Computed values

Formula & Symmetry & Case & Functional & Remark & Result \\
\hline
tetragonal Ag5FCl4 & I4/mmm & - & GFN1-xTB (tight binding) & - & elastic constant C11 74.84 GPa; elastic constant C12 51.48 GPa; elastic constant C13 39.17 GPa; elastic constant C33 93.93 GPa; elastic constant C44 -10.93 GPa \\
rhombohedral Sr2AsF & R-3m & - & HISS & doubtful: the cell is unstable against strain in DFT & elastic constant C11 56.86 GPa; elastic constant C12 38.03 GPa; elastic constant C13 19.65 GPa; elastic constant C33 31.34 GPa; elastic constant C44 15.48 GPa \\
trigonal AgIrS2 & P-3m1 & in the NaIrS2 lattice & DFT-PBEsol & - & elastic constant C11 157.3 GPa; elastic constant C12 67.03 GPa; elastic constant C13 67.43 GPa; elastic constant C33 78.04 GPa; elastic constant C44 -10.66 GPa \\
tetragonal Pd4NiCuGa2 & P4/mmm & - & PET-OMat-S (machine-learned potential) & doubtful: the cell is unstable against strain in DFT & elastic constant C11 249.3 GPa; elastic constant C12 66.30 GPa; elastic constant C13 144.9 GPa; elastic constant C33 194.1 GPa; elastic constant C44 77.50 GPa \\
Ni8AuCoSn2 & P3m1 & - & MACE-MPA-0 (machine-learned potential) & - & elastic constant C11 256.4 GPa; elastic constant C12 142.2 GPa; elastic constant C13 105.7 GPa; elastic constant C33 269.2 GPa; elastic constant C44 22.06 GPa \\
hexagonal Ta4AuC2Bi & P-6m2 & - & PET-MAD-S 1.6 (machine-learned potential) & - & elastic constant C11 267.2 GPa; elastic constant C12 138.9 GPa; elastic constant C13 142.6 GPa; elastic constant C33 247.3 GPa; elastic constant C44 -9.65 GPa \\
tetragonal Hf3TaTi4 & P4/mmm & - & MACE-MPA-0 (machine-learned potential) & - & elastic constant C11 94.98 GPa; elastic constant C12 107.2 GPa; elastic constant C13 87.77 GPa; elastic constant C33 109.8 GPa; elastic constant C44 49.43 GPa \\
tetragonal WIn8 & I4/mmm & - & DFT-PBEsol & doubtful: the cell is unstable against strain in DFT & elastic constant C11 52.90 GPa; elastic constant C12 63.29 GPa; elastic constant C13 53.18 GPa; elastic constant C33 87.79 GPa; elastic constant C44 -22.76 GPa \\
HgAt & Fm-3m & - & hybrid DFT (HSE06) & doubtful: the cell is unstable against strain in DFT & elastic constant C11 -3.17 GPa; elastic constant C12 40.09 GPa; elastic constant C44 3.96 GPa \\
Ca3Ag2Ga & P4/mmm & - & hybrid DFT (HSE06) & doubtful & elastic constant C11 53.36 GPa; elastic constant C12 23.37 GPa; elastic constant C33 52.14 GPa \\
cubic MnIr2Si & Fm-3m & - & DFT (r2SCAN) & doubtful: the cell is unstable against strain in DFT & elastic constant C11 249.0 GPa; elastic constant C12 277.1 GPa; elastic constant C44 102.9 GPa \\
NbLi7 & Fm-3m & - & DFT (r2SCAN) & doubtful: the cell is unstable against strain in DFT & elastic constant C11 8.15 GPa; elastic constant C12 28.06 GPa; elastic constant C44 18.03 GPa \\
tetragonal SrLaCu2Sn12 & I4/mmm & - & PET-OMAD-S (machine-learned potential) & - & elastic constant C11 78.78 GPa; elastic constant C12 34.21 GPa; elastic constant C13 37.20 GPa; elastic constant C33 87.09 GPa; elastic constant C44 -3.73 GPa \\
ScAl6GaP8 & P3m1 & - & PET-MAD-S 1.6 (machine-learned potential) & doubtful: the cell is unstable against strain in DFT & elastic constant C11 138.1 GPa; elastic constant C12 52.56 GPa; elastic constant C13 40.95 GPa; elastic constant C33 166.6 GPa; elastic constant C44 -72.43 GPa \\
tetragonal TiGe2 & I4/mmm & - & PET-OMAD-S (machine-learned potential) & doubtful: the cell is unstable against strain in DFT & elastic constant C11 108.3 GPa; elastic constant C12 139.8 GPa; elastic constant C13 82.66 GPa; elastic constant C33 185.2 GPa; elastic constant C44 104.5 GPa \\
tetragonal Hf4MoC2N3 & I4mm & - & SevenNet-l3i5 (machine-learned potential) & - & elastic constant C11 457.3 GPa; elastic constant C12 234.6 GPa; elastic constant C13 154.2 GPa; elastic constant C33 231.5 GPa; elastic constant C44 -7.28 GPa \\